| crystal | case | functional | remark | wave number (harmonic) [cm^-1] |
|---|---|---|---|---|
| (101) surface of α-cristobalite SiO₂ with 4.9 Q³ silanols/nm² | band of the O-H stretch of hydrogen-bonded OH bonded to Si (one mode per cell) at the reacting site after the step O-HfCl2(OH)* + H2O → O-HfCl(OH)2* + HCl (earlier: HfCl4 binds at O-H and loses Cl as HCl, then H2O replaces the grafted group's Cl with OH, releasing HCl), A_cell = 1.6 nm² | GGA-PBEsol | such values missed their lab check in r2SCAN+rVV10; the product may have lower forms | 3094 |